| formula | system | method | remark | ⁷³Ge hyperfine principal value A$_{1}$ (ordered by increasing magnitude) [MHz] | germanium-73 hyperfine tensor eigenvalue with the middle absolute value [MHz] | ⁷³Ge principal hyperfine coupling constant (largest in magnitude) [MHz] |
|---|---|---|---|---|---|---|
| α-quartz germanium dioxide | H-vacancy pair (H$_\text{i}$–V$_\text{Ge}$), charge 0, spin 1/2, about C1 symmetry, nucleus: Ge with 4 O at 1.73 to 1.78 Å, 1.78 Å from the atom with the most spin | DFT-HSE06 | the isotropic part lacks core polarization | 23.7 | 24.3 | 25.4 |